DFT results

- Mn2Zr2CGe2 [No. 139]: DFT (PBEsol) speed of sound (shear waves, polycrystal) 3.737 km s⁻¹, θD from the mean sound velocity 511.6 K
- Mo12Sn3Pb [No. 202]: PET-OMat-S (machine-learned potential) speed of sound (shear waves, polycrystal) 3.030 km s⁻¹, θD from the mean sound velocity 393.0 K
- Fr4Na3LiTe4 [No. 121]: PET-MAD-S 1.6 (machine-learned potential) speed of sound (shear waves, polycrystal) 1.094 km s⁻¹, θD from the mean sound velocity 106.2 K
- VMoSiGe3 [No. 8]: PET-OMat-S (machine-learned potential) speed of sound (shear waves, polycrystal) 3.973 km s⁻¹, θD from the mean sound velocity 533.2 K
- VZnPt7 [No. 44]: MACE-MPA-0 (machine-learned potential) speed of sound (shear waves, polycrystal) 2.015 km s⁻¹, θD from the mean sound velocity 273.1 K
- Pd3Pt3AlIn [No. 12]: SevenNet-0 (machine-learned potential) speed of sound (shear waves, polycrystal) 1.855 km s⁻¹, θD from the mean sound velocity 248.3 K
- Hf3ZrAu4In2 [Amm2]: MACE-MPA-0 (machine-learned potential) speed of sound (shear waves, polycrystal) 1.738 km s⁻¹, θD from the mean sound velocity 213.0 K
- TaW5As6 [Amm2]: PET-OMAD-S (machine-learned potential) speed of sound (shear waves, polycrystal) 2.462 km s⁻¹, θD from the mean sound velocity 327.0 K
- Cu2Au2In5Sn3 [No. 42]: MACE-MPA-0 (machine-learned potential) speed of sound (shear waves, polycrystal) 1.401 km s⁻¹, θD from the mean sound velocity 163.4 K
- Mg2Cd3S2Se3 [No. 8]: DFT (PBEsol) speed of sound (shear waves, polycrystal) 1.913 km s⁻¹, θD from the mean sound velocity 217.0 K
- Ta4Nb4Cr12Co3Ni [C2/m]: SevenNet-l3i5 (machine-learned potential) speed of sound (shear waves, polycrystal) 2.517 km s⁻¹, θD from the mean sound velocity 353.2 K
- Ni3Co [No. 194]: r2SCAN meta-GGA speed of sound (shear waves, polycrystal) 3.046 km s⁻¹, θD from the mean sound velocity 462.9 K